{"formula": "CaCuBN", "sg": "P4/nmm", "case": "Na substituting for Ca, 1/8 substitution", "xc": "PBEsol", "density of states N(E) averaged over approximately EF ± 0.4 eV [states/eV per atom]": 0.279}
{"formula": "In7Sn5", "sg": "Pmm2", "xc": "PBEsol", "density of states N(E) averaged over approximately EF ± 0.4 eV [states/eV per atom]": 0.459}